With HSE06 ΔSCF on r²SCAN geometries, we obtain for an In atom (neighbours O at 2.07, 2.07, 2.13, 2.36 and 2.38 Å; nearest metal Ga at 2.96 Å) in non-crystalline InGaZnO$_4$ formed by cooling at 270 kelvin per picosecond (defect-free quenched configuration #7) (remark: not checked against measurements; a learned potential made the glass) an In 3d BE shift vs. mean In BE of the defect-free film of 0.32 eV.